crystal  symmetry  system  functional  remark  result
ZnSn4  Ccce  (110) surface, 11.3 Å film  hybrid DFT (HSE06)  -  E_vac − EF 4.17 eV
Ba3NiN2O  P4/mmm, No. 123  neutral interstitial Ba, simulation box of 28 atoms  LC-ωPBE  -  theoretical largest Eg near the Fermi energy 5.548 eV; theoretical energy separation between the highest filled and lowest empty states 5.548 eV; net μ_spin per cell 6 μ_B; max. atomic spin moment ms 1.229 μ_B
Ti2Fe3Sb2  R3m, No. 160  Bi at the Sb position (13-fold site), 1-in-8 replacement  PET-OMat-S+D3(BJ) (machine-learned potential)  -  energy of substitution 1.62 eV
Ca2TiNi3As4  C222  Pb substituting for As (site 3 of 3), 1 in 12  HSEsol  doubtful: the average over energy may be far from the value at the Fermi level itself, and can even change the other way  electronic DOS in a window of about ±0.4 eV centered on the Fermi energy 0.282 states/eV per atom
Pt2AgGa  P4/mmm, No. 123  neutral Ga monovacancy, simulation box of 32 atoms  hybrid DFT (HSE06)  -  electronic DOS in a window of about ±0.4 eV centered on the Fermi energy 0.225 states/eV per atom
Ta10W8CoRu  I4/mmm, No. 139  -  vdW-DF2  doubtful: it includes the strain energy of another functional's geometry  mixing energy relative to Ta5W4Ru and Ta5W4Co in the P4/mmm structure 5.229 meV per atom
stannite Cu2HgGeS4  I-42m  Ni substituting for Hg, 1 in 4  r²SCAN+rVV10  doubtful: the moment doesn't fit the electron count, so bands are partly filled on this k-mesh  net μ_spin per cell 1.479 μ_B; max. atomic spin moment ms 1.042 μ_B
InMnVF6  P312, No. 149  -  DFT (r2SCAN)  -  magnetic moment per atom 0.78 μB/atom
VNi5  Cmmm, No. 65  neutral Ni monovacancy (site 2 of 3), simulation box of 36 atoms  SCAN+rVV10  -  electronic DOS in a window of about ±0.4 eV centered on the Fermi energy 1.061 states/eV per atom
ScPd2Cu  P4/mmm, No. 123  Zn at the Pd position, 1-in-16 replacement  DFT (r2SCAN)  -  energy of substitution 1.97 eV
HgAs2  P-3m1, No. 164  (10-11) slab, d_slab = 5.6 Å  DFT-LDA  doubtful: it includes the strain energy of another functional's geometry  E_surf 0.55 J/m^2
Ni6SiS2  I4mm, No. 107  -  MACE-MPA-0 (machine-learned potential)  -  lowest zone-center optical phonon frequency (negative if imaginary) 62.64 cm^-1
Ti5CrRh4  P4/mmm, No. 123  -  DFT (PBEsol)  without LO-TO splitting  highest-frequency Γ mode without LO–TO splitting 320 cm^-1
PbSnTeS  Pmmm, No. 47  -  DFT (PBEsol)  -  Voigt–Reuss–Hill shear modulus 29.18 GPa; Young's modulus E in the Hill approximation 73.85 GPa; ω_max(Γ) of the simulation cell 122.4 cm^-1; Voigt-Reuss-Hill Poisson ratio ν_VRH 0.266; polycrystalline longitudinal sound velocity 3.610 km/s; aggregate shear-wave velocity VS 2.040 km/s
In2TeSe  P-3m1, No. 164  2D sheet, 1-layer-thick film  HSE06+D3  doubtful  electron affinity 3.94 eV
Ag3SiF7  Cm, No. 8  -  HSEsol  -  theoretical energy separation between the highest filled and lowest empty states 2.757 eV